Calculated properties

compound; symmetry; case; functional; remark; result
GaAlN₂; P3m1, No. 156; -1% biaxial strain in the (0001) plane; PBEsol; -; calculated E_g 2.86 eV
AlIn₃O₆; R3, No. 146; -; RPBE; doubtful: it includes the strain energy of another functional's geometry; formation energy from the elements -1.64 eV/atom